Simulation summary

Q: What does optB88-vdW//r2SCAN+rVV10 give for the reaction [C2H5O]* + Ru(EtCp)2 → EtCp* + [C2H5O]Ru(EtCp) (Ru(EtCp)2 = bis(ethylcyclopentadienyl)ruthenium) at a full inhibitor layer of ethanol (bound by EtOH → C2H5O* + ½ H2; 6.7 per nm²), less one molecule per cell, on bare TiN(100) (1.78 nm² cell) (remark: not checked against measurements; a lower path may exist; from a constrained structure, not a true saddle)?
A: The ΔE‡ relative to the separated reactants is 5.22 eV.

Task: estimate the harmonic transition-state theory on r2SCAN+rVV10//rev-vdW-DF2 result for the reaction SiHBr* → SiH* + Br* on Si-terminated ZrSi2(021) (axes c < a < b) (remark: the same calculation in rev-vdW-DF2 missed its lab check on barriers).
Answer: log10 of the forward rate constant in s⁻¹ at 200 °C 9.2, log10 of the forward rate constant in s⁻¹ at 300 °C 9.7, log10 of the forward rate constant in s⁻¹ at 400 °C 10.2 and log10(k_rev/s⁻¹) at 300 °C, per site at unit coverages 1.4